Computed values

Within HSE, GaY<sub>2</sub>LaO<sub>6</sub> in P2<sub>1</sub> is found to have a calculated band gap E<sub>g</sub> of 6.21 eV.